First-principles data

lone Pt adatom at a square-microfaceted A step on Ni(111); transition-state theory on r2SCAN+rVV10 with RPBE's prefactor (remark: this method missed its lab check on barriers); rate per path of descending the step by a hop (25 °C): 0.37 s⁻¹; rate per path of descending the step by a hop (100 °C): 130 s⁻¹; rate per path of descending the step by a hop (250 °C): 99000 s⁻¹; rate per path of descending the step by a hop (400 °C): 3.9e+06 s⁻¹
InSb (F-43m) with Si replacing 3.12% of the In atoms (4.5×10²⁰ cm⁻³), periodic doping, neutral charge state, lattice vectors held at pristine r2SCAN+rVV10 values, SOC off; HSE06 on r2SCAN geometries (remark: not checked against measurements; the sampled k-points may miss some valleys); Fermi level above the conduction band edge (undoped host with as many electrons in jellium): 0.973 eV
glassy ZrSiO4, one triplet O2 molecule, at one cell's bottleneck, in a ring of 3 Zr, 2 Si and 5 O atoms, centred 1.95 Å from the nearest atom of the undisturbed glass, closest contact O to O 2.35 Å; r2SCAN+rVV10 (remark: not checked against measurements; a learned potential made the glass; bonds of the glass change; the search can miss sites where the gas takes an electron or reacts); barrier to permeation (highest point of the easiest path through the glass, relative to the free gas): 1.60 eV; barrier to diffusion (highest point of the easiest path through the glass, relative to the lowest site): 1.57 eV; zero-point correction to the barrier to permeation: 0.06 eV
surface reaction SiF3N(CH3)2* → SiF2N(CH3)2* + F* on the Si-terminated PtSi(011) surface (axes b < a < c); harmonic transition-state theory on r2SCAN+rVV10//rev-vdW-DF2 (remark: the same calculation in rev-vdW-DF2 missed its lab check on barriers); log10 of the reaction probability per collision from the gas (300 °C): -0.7
hydroxylated monoclinic ZrO2(-111), with 4.5 bridging OH per nm², C atom (bonded to 3 H and C) of intact adsorbed BuSH, coverage 0.75 per nm²; HSE06 ΔSCF on r2SCAN+rVV10 geometries (remark: not checked against measurements; at best metastable, as a reacted form is lower; a bond of the surface opens); core-level C 1s binding-energy shift (relative to C bonded to 3 H and C in gaseous BuSH): -1.11 eV
clean (110) facet of NiAl, ordered monolayer of the amine C8H19N (R-NH2 → RNH2*, R = octyl), 3.46 × 10¹⁴ molecules/cm², 2 per cell; rev-vdW-DF2 (remark: not checked against measurements); reaction energy per molecule (from the uncoated surface and the gas, negative if favourable): -1.40 eV; reaction energy per area (from the uncoated surface and the gas, negative if favourable): -4.9 eV/nm²; work function of the uncoated surface: 4.91 eV
hydroxylated (-111)-oriented monoclinic HfO2 surface with 2.3 × 10¹⁴ terminal and 2.3 × 10¹⁴ bridging OH per cm², band of the Al-C stretch of CH3 bonded to Al (mixed with the skeletal bend at Al bonded to two C and two O; rock of CH3 bonded to Al; one mode per cell) at the reacting site after the step O-H* + AlMe3 → O-AlMe2* + CH4, slab model with a cell area of 1.3 nm²; rev-vdW-DF2 (remark: the product may have lower forms); mean length of the stretching bonds: 1.963 Å
Ti(CH3)Cl3 + CH3CH(CH3)OH → Ti(CH3CH(CH3)O)Cl3 + CH4 (protonolysis, gas phase); transition-state theory with Eckart tunneling on PW6B95-D3(BJ)//ωB97X-D3(BJ) (remark: the same calculation in ωB97M-V missed its lab check on rates); log10 of the rate constant in cm³ molecule⁻¹ s⁻¹ (100 °C, high-pressure limit): -19.7; log10 of the rate constant in cm³ molecule⁻¹ s⁻¹ (200 °C, high-pressure limit): -19.0; log10 of the rate constant in cm³ molecule⁻¹ s⁻¹ (300 °C, high-pressure limit): -18.5; log10 of the rate constant in cm³ molecule⁻¹ s⁻¹ (400 °C, high-pressure limit): -18.1
wurtzite GaN (P63mc), Nb on Ga's site, charge +1, 1 unpaired electron, no free-carrier scattering, 1e20 defects/cm³; PBEsol (partly with r2SCAN force constants) + T-matrix and Boltzmann transport (remark: the same calculation in r2SCAN missed its lab check on dopants that give free carriers; the defect's scattering is probably a little low; leaves out scattering by the defect's spin or reorientation; from a small supercell, whose images affect the defect strongly; sensitive to a small gap between the defect's levels); mean phonon-defect scattering rate from the force-constant change alone (1 THz): 0.26 ns⁻¹; mean phonon-defect scattering rate from the force-constant change alone (1.5 THz): 1.7 ns⁻¹; mean phonon-defect scattering rate from the force-constant change alone (2 THz): 9.9 ns⁻¹; mean phonon-defect scattering rate from the force-constant change alone (3 THz): 85 ns⁻¹; mean phonon-defect scattering rate from the force-constant change alone (4 THz): 49 ns⁻¹; mean phonon-defect scattering rate from the force-constant change alone (6 THz): 34 ns⁻¹
amorphous InGaZnO4 of low density (5.24 g/cm³), O atom (bonded to 3 In and 1 Ga; to 3 In without the defect; 2.98 Å from the defect) at an O vacancy holding one H (charge -1; as H on metal; the missing O was bonded to 2 In and 1 Zn; nearest metals In at 1.5 Å, In at 1.8 Å, Zn at 2.1 Å, Ga at 3.3 Å and Zn at 3.5 Å); LAK on r2SCAN geometries (remark: such values missed their lab check; a learned potential made the glass; it may ionize in a larger cell; metals trap two of the electrons, and in HSE06 such forms are almost never as stable as charge +1); quadrupole coupling C_Q of ¹⁷O: 1.55 MHz
wurtzite BeO (P63mc, #186), boron-on-beryllium substitution adjacent to a lithium-on-beryllium substitution, minimum-energy configuration at every charge state; HSE (remark: not checked against measurements); lowest principal value of the elastic dipole (positive if it expands the crystal) (charge +1, Fermi level at the valence band top): 0.2 eV; middle principal value of the elastic dipole (positive if it expands the crystal) (charge +1, Fermi level at the valence band top): 4.2 eV; highest principal value of the elastic dipole (positive if it expands the crystal) (charge +1, Fermi level at the valence band top): 7.8 eV
the aqueous equilibrium [Ge(OH)5]⁻ + C9H7NO ⇌ [Ge(C9H6NO)(OH)4]⁻ + H2O, ligand, in any protonation state: 8-hydroxyquinolinate; ωB97M-V/SMD//B3LYP-D4 with no outer waters (remark: not checked against measurements, and ωB97M-V/SMD's mean absolute error on binding constants is 9.3 log units); log10 of the equilibrium constant at 25 °C: 2.7; standard Gibbs energy of reaction at 25 °C: -15.5 kJ/mol
wurtzite AlN (P63mc), Hf on Al's site next to Mg on Al's site, charge -1, spin 1/2, about Cs symmetry, nucleus: Al with 4 N at 1.89 to 1.93 Å, 2.98 Å from the atom with the most spin, mean of 2 alike; DD-PBE0 on HSE06 geometries (remark: the isotropic part lacks core polarization); isotropic ²⁷Al hyperfine coupling a: 12.9 MHz; axial ²⁷Al hyperfine coupling b (A∥ = a + 2b): 8.01 MHz
amorphous In-Zn mixed oxide with a molar In-to-Zn ratio of 1:5, O atom (bonded to 4 Zn; 3.11 Å from the defect) at interstitial H (charge -1; as a hydroxyl; nearest metals Zn at 2.4 Å, Zn at 2.5 Å, Zn at 2.7 Å, Zn at 2.8 Å and Zn at 2.8 Å); r²SCAN (remark: not checked against measurements; a learned potential made the glass; it may ionize in a larger cell; metals trap two of the electrons, and in HSE06 such forms are almost never as stable as charge +1; without the cell's charged background, about 0.2 eV higher per unit of positive charge; with the core hole its sign may differ); initial-state O 1s binding-energy shift (relative to its element's mean in the defect-free film): -0.26 eV; initial-state O 1s binding-energy shift (relative to the same atom without the defect): -0.23 eV
zinc-doped wurtzite BeO (25% of cation sites), stress-free, Be36Zn12O48 SQS supercell, one configuration; GGA-PBEsol (remark: not checked against measurements); lattice constant a: 2.828 Å; lattice constant c: 4.583 Å
β-Si3N4 (P63/m, #176), interstitial platinum atom, neutral defects, 1 × 10²⁰ cm⁻³, directionally averaged; PBEsol (partly with r2SCAN force constants) + T-matrix and Boltzmann transport (remark: the same calculation in r2SCAN missed its lab check; may not be converged in the phonon mesh; the change in the bonds probably reaches beyond the atoms calculated; this method makes the pure crystal's conductivity far too high); lattice thermal conductivity at 300 K (free paths limited by boundaries to 20 nm): 18.9 W/(m K); lattice thermal conductivity at 300 K (free paths limited by boundaries to 100 nm): 39.8 W/(m K); lattice thermal conductivity at 300 K (free paths limited by boundaries to 1000 nm): 65.4 W/(m K)
HfSiO4 (I41/amd), Bi on Hf's site, net spin 1 μB at charge 0 and 0 μB at charge -1; HSE; mass-weighted displacement ΔQ between the charge states (0/-1): 1.45 amu^½ Å; largest displacement of an atom between the charge states (0/-1): 0.08 Å
amorphous In-Ga oxide (In:Ga = 1:5), Ga atom (bonded to 4 O; 3.21 Å from the defect) at interstitial H (charge -1; as a hydroxyl; nearest metals Ga at 2.5 Å, Ga at 2.5 Å, Ga at 2.6 Å, Ga at 2.6 Å and Ga at 3.0 Å); LAK on r2SCAN geometries (remark: such values missed their lab check; a learned potential made the glass; metals trap two of the electrons, and in HSE06 such forms are almost never as stable as charge +1); quadrupole coupling C_Q of ⁷¹Ga: -16.6 MHz
hydroxylated β-Ga2O3(010), with 5.8 terminal OH and 5.8 bridging OH per nm², reaction O-SnMe3* + H2O → O-SnMe2(OH)* + CH4 (co-reactant's ligand exchange; following O-H* + SnMe4 → O-SnMe3* + CH4; the grafted Sn is bonded to one O of the surface), 1.37 nm² cell; transition-state theory on r2SCAN+rVV10 (remark: this method missed its lab check on barriers); log10 of the rate constant of crossing the barrier in s⁻¹ (from the adsorbed state, 400 °C): 2.9
(000-1) face of 4H-SiC with one H on each top C atom, after adsorbing 3.1 HCl units per nm², removal of one surface atom as SiCl3(g), in-plane supercell area: 0.98 nm2; rev-vdW-DF2//r2SCAN+rVV10 (remark: not checked against measurements; a rebuilt layer, which a real surface needn't reach; an upper bound; on the hexagonally stacked one of this polytype's two terraces); removal energy (at the easiest site found, with any ligands taken from the surface): 3.55 eV
TaN (P-62m, #189), gold-on-tantalum substitution, lowest-energy inequivalent site, rich limits bounded by the elemental phases or spontaneous vacancy formation, competing compounds not considered; r²SCAN (remark: not checked against measurements; may not be converged with the cell's size); solution energy (Ta-rich, Au from bulk Au): 5.30 eV; solution energy (N-rich, Au from bulk Au): 2.60 eV
TiN (Fm-3m, #225), rhodium-on-titanium substitution, element-rich limits at μ_i = μ_i(pure element) or where a vacancy formation energy reaches zero, other compounds neglected; r²SCAN (remark: not checked against measurements); solution energy (Ti-rich, Rh from bulk Rh): 4.84 eV; solution energy (N-rich, Rh from bulk Rh): 2.62 eV
cluster of 6 Pt atoms on W(110) precovered with 0.5 ML of O at threefold sites in a (2×1) pattern, lowest-energy structure lying parallel to the surface; r2SCAN+rVV10 (remark: the flat form isn't level); shortest Pt-Pt distance within the cluster: 2.73 Å; shortest distance to a surface O atom: 1.96 Å; net Bader charge on the cluster: -2.36 e; net Hirshfeld spin moment on the cluster: 0.0 μB; adhesion energy against the free cluster frozen in this shape (positive if bound): 20.99 eV
a Ga vacancy near the interface of Si3N4 on the polar faces of Al0.25Ga0.75N, 3.9 Å into the Al0.25Ga0.75N from interface 2, the N face, (000-1), of Al0.25Ga0.75N against Si3N4, at a site bonded to 4 N; r²SCAN (remark: one site in one model; a nearby site is lower; a lower state of another sort isn't counted; the same calculation in HSE06 missed its lab check); effective correlation energy U (charge 0): 0.61 eV
interstitial O near the a-SiO2/a-InGaZnO4 interface, 1.8 Å inside a-SiO2 from interface 1, Si coordination number 2 (q = +2) and 2 (q = -2); HSE (remark: one site in one model; this method missed its lab check); effective correlation energy U (charge -1): -0.07 eV
amorphous InGaZnO_x (In/Ga/Zn molar ratio 1/1/4), O atom (bonded to 2 Ga and 1 Zn; 3.97 Å from the defect) at an O vacancy (charge 0; the missing O was bonded to 3 Zn; nearest metals Zn at 1.6 Å, Zn at 1.7 Å, Zn at 2.1 Å, Zn at 3.0 Å and Zn at 3.0 Å); r²SCAN (remark: not checked against measurements; a learned potential made the glass; with the core hole its sign may differ); initial-state O 1s binding-energy shift (relative to its element's mean in the defect-free film): 0.37 eV; initial-state O 1s binding-energy shift (relative to the same atom without the defect): 0.03 eV
an N vacancy with added H near the interface of Al2O3 on GaN(0001), 1.5 Å into the GaN from interface 1, the Ga face, (0001), of GaN against Al2O3; r²SCAN (remark: one site in one model; the passivant doesn't stay bonded at the defect; its depth differs with its charge; this method missed its lab check); O-H bond length (charge state +2): 0.972 Å; harmonic O-H stretch wavenumber (charge state +2): 3650 cm-1; anharmonic O-H stretch wavenumber (charge state +2): 3471 cm-1; harmonic O-D stretch wavenumber (charge state +2): 2657 cm-1; anharmonic O-D stretch wavenumber (charge state +2): 2561 cm-1
amorphous HfO2 film on amorphous InGaZnO4, interstitial H (charge +1; 4.0 Å into the amorphous InGaZnO4 from the interface; nearest its centre are H at 0.0 Å, O at 1.0 Å and O at 1.5 Å) in a stack; PBEsol on HSE06 geometries (remark: atoms' shifts narrowly missed their lab check; one small model of the interface); initial-state O 1s binding-energy shift caused by the defect (one atom 2.9 Å from the defect's centre): 0.23 eV; initial-state O 1s binding-energy shift caused by the defect (one atom 3.2 Å from the defect's centre): 0.35 eV; initial-state In 3d binding-energy shift caused by the defect (one atom 3.2 Å from the defect's centre): 0.22 eV; initial-state O 1s binding-energy shift caused by the defect (mean over 2 atoms 3.3 Å from the defect's centre, the lower in value of 2 sorts there): 0.15 eV; initial-state O 1s binding-energy shift caused by the defect (one atom 3.3 Å from the defect's centre, the higher in value of 2 sorts there): 0.29 eV; initial-state In 3d binding-energy shift caused by the defect (one atom 3.4 Å from the defect's centre): 0.32 eV
MgO (Fm-3m), Os on Mg's site, charge -1, spin 1/2, about D4h symmetry, nucleus: Mg with 6 O at 2.08 to 2.13 Å, 2.94 Å from the atom with the most spin, mean of 4 alike; HSE (remark: the isotropic part lacks core polarization); principal ²⁵Mg hyperfine value (smallest in size): -0.14 MHz; principal ²⁵Mg hyperfine value (middle in size): -0.18 MHz; principal ²⁵Mg hyperfine value (largest in size): -0.56 MHz
short-circuited TiN(111)/Pca2_1-Hf0.5Zr0.5O2(001)/TiN(111) heterostructure with each electrode terminated by its Ti plane, 8 cation planes thick, ordered alloy, rock-salt TiN strained to fit the film, abrupt single-domain model, polarization counted from cubic fluorite, with Nb in place of all the outermost cations and 1/2 O added for each outermost cation at its top interface, at the top electrode; PBEsol on r2SCAN+rVV10 geometries (remark: the same calculation in r2SCAN+rVV10 missed its lab check; includes any change in the interface's bonding); change in the electron barrier on polarization switching (pointing away from the electrode minus toward it): 0.30 eV
zinc-blende InAs, niobium-on-indium substitution, q = +1, S = 1/2, no scattering by free electrons or holes; HSE06 (partly with r2SCAN force constants) + T-matrix and Boltzmann transport (remark: the same calculation in r2SCAN missed its lab check on dopants that give free carriers; the defect's scattering is probably a little low; leaves out scattering by the defect's spin or reorientation; from a small supercell, whose images affect the defect strongly); threshold defect concentration (lowering the lattice thermal conductivity at 300 K by 10%): 1.2e+19 cm⁻³; threshold defect concentration (lowering the lattice thermal conductivity at 300 K by 50%): 2e+20 cm⁻³
F–Si(100)(2×1) with one Si–F bond per dimer atom, N atom (in C6H18N3Ti; bonded to 2 C and Ti; one of 3 alike) of reacted Ti(NMe2)4 (split into C6H18FN3Ti (with F from the slab, with no bond to the surface) and C2H6N (on Si)), at a coverage of 0.85/nm²; r2SCAN ΔSCF on r2SCAN+rVV10 geometries (remark: not checked against measurements; other products may be lower); core-level N 1s binding-energy shift (relative to N bonded to 2 C and Ti in gaseous Ti(NMe2)4): 0.88 eV; initial-state part of the N 1s shift (relative to N bonded to 2 C and Ti in gaseous Ti(NMe2)4): 1.81 eV; final-state (screening) part of the N 1s shift (relative to N bonded to 2 C and Ti in gaseous Ti(NMe2)4): -0.93 eV